Calculations on SbAsSe4 [#8] with r2SCAN+D3(BJ) yield an average distance from As to its 5 nearest neighbors of 2.675 Å and an average distance from Sb to its 5 nearest neighbors of 2.810 Å.